Q: What does r2SCAN give for the (111) cubic Al3Cu surface (Pm-3m) (4.5 Å thin film)?
A: The mean distance to the nearest neighbour is 2.712 Å, the distance between the film's outermost nuclei is 2.370 Å and the shortest distance between two atoms is 2.712 Å.

Q: What does PBE give for the (010) orthorhombic VHfO4 surface (Cmmm) (13.3 Å thin film)?
A: The mean distance to the nearest neighbour is 1.940 Å, the distance between the film's outermost nuclei is 12.51 Å and the shortest distance between two atoms is 1.829 Å.

Q: What does PBEsol give for the (010) surface of TiVSi4 (Amm2) (5.2 Å film)?
A: The mean distance to the nearest neighbour is 2.470 Å, the distance between the film's outermost nuclei is 3.816 Å and the shortest distance between two atoms is 2.397 Å.

Q: What does PBE give for the (111) cubic Ti2Ni surface (Fm-3m) (13.5 Å thin film)?
A: The mean distance to the nearest neighbour is 2.517 Å, the distance between the film's outermost nuclei is 11.72 Å and the shortest distance between two atoms is 2.506 Å.